DFT results

At the r2SCAN level, Se substituting for Mo (site 2 of 2) in beta′-MoO3 (P21/c) (1 in 8) shows a substitution energy E_sub of 7.74 eV.
According to PBEsol, a Ge dopant on a Ga site (GeGa) in Cu2GaLa2 (P4/mbm) (1 in 6) has a substitution energy E_sub of -0.36 eV.
According to mBEEF, an Au dopant on an Ag site (AuAg) in Ag2Mg13 (P-1) (1 in 6) (remark: doubtful: it includes the strain energy of another functional's geometry) has a substitution energy E_sub of -1.11 eV.
According to vdW-DF3-opt1, a Pb dopant on an As site (PbAs) (4-fold site) in As3Ca2Cu4Ge (C222) (1 in 9) (remark: doubtful: it includes the strain energy of another functional's geometry) has a substitution energy E_sub of 1.02 eV.